Simulation summary

| Compound | Symmetry | System | Method | Remark | net magnetization [μB/atom] |
|---|---|---|---|---|---|
| rhombohedral Zr2VAl3 | R-3m | spins ferromagnetic | r2SCAN | - | 0.19 |
| IrMn2Al3 | P4/mmm | - | PBEsol+SOC | - | 0.58 |
| tetragonal TaCo2Ga | P4/mmm | - | WC | - | 0.35 |
| cubic FeNi3S4 | P-43m | - | HSEsol | doubtful | 0.00 |
| tetragonal Cu4MnTe4 | I-42m | - | HSE06 | - | 0.41 |
| rhombohedral GdLiS2 | R-3m | on the lattice of GdInS2 | PBEsol | - | 1.75 |
| trigonal CrIrGa | P3m1 | - | r2SCAN | - | 1.06 |
| La3Fe2O7 | I4/mmm | - | r2SCAN | - | 0.71 |
| trigonal V2SnO6 | P-31m | spins alternating (11-20) planes | LDA | - | 0.00 |
| tetragonal U2Ir2Ga | P4/mbm | - | PBEsol+SOC | - | 0.11 |
| GdPd2Al3 | P6/mmm | - | rVV10+U | - | 1.20 |
| tetragonal Hf2FeAl | P4/mmm | - | LDA | - | 0.21 |